Calculated properties

Task: estimate the r2SCAN result for BaPtZn₃ (#74).
Answer: principal EFG component V_zz at the Pt site -3.99 ×10²¹ V/m² and platinum electric field gradient (EFG) asymmetry parameter 0.20